Computed values

transition-state theory on ωB97M-V//r²SCAN+rVV10 gives the reaction O-H* + Ru(EtCp)(dmpd) → O-Ru(EtCp)* + Hdmpd (Ru(EtCp)(dmpd) = (2,4-dimethylpentadienyl)(ethylcyclopentadienyl)ruthenium) at a full inhibitor layer of bis(dimethylamino)dimethylsilane (bound by SiMe2(NMe2)2 + H* → SiC4H12N* + C2H7N; 2.1 per nm²), less one molecule per cell, on amorphous SiO₂ film surface with an areal OH density of 4.1/nm² (supercell area 1.45 nm², p_gas = 10 Pa) (remark: not checked against measurements; from a constrained structure, not a true saddle; one patch of a glass that a learned potential made; the reference layer relaxed to a lower form; the slab has a lower form; with estimated vibrations) a log10 of the net rate per site in s⁻¹, ignoring competing reactions (150 °C) of -5.7, a log10 of the net rate per site in s⁻¹, ignoring competing reactions (250 °C) of -4.0 and a log10 of the net rate per site in s⁻¹, ignoring competing reactions (350 °C) of -3.4. transition-state theory on rev-vdW-DF2//r²SCAN+rVV10 predicts that the reaction [C8H17O3P]H* + MoCl5 → [C8H17O3P]MoCl4* + HCl at a full inhibitor layer of octylphosphonic acid (bound by OctPO3H2 + NH2* → PC8H18O3* + NH3; 4.3 per nm²) on a-Si₃N₄ with 4.3 NH₂/nm² and 4.3 NH/nm² (supercell area 1.16 nm², p_gas = 10 Pa) (remark: not checked against measurements; a chelated product may be lower; from a constrained structure, not a true saddle; its edge-sharing tetrahedra may be unusually reactive; one patch of a glass that a learned potential made; the products lie above the transition state; the slab has a lower form; with estimated vibrations) has a log10 of the net rate per site in s⁻¹, ignoring competing reactions (250 °C) of -21.3, a log10 of the net rate per site in s⁻¹, ignoring competing reactions (400 °C) of -17.0 and a log10 of the net rate per site in s⁻¹, ignoring competing reactions (550 °C) of -14.2.